Calculated properties

At the DFT (r2SCAN) level, N at the Σ17 (410)[001] symmetric tilt grain boundary in fcc Cu (one solute atom per 0.79 nm²) (remark: this method missed its lab check) shows a min E_seg vs. interstitial solute in bulk Cu (E_seg < 0: segregation favored) of -1.07 eV.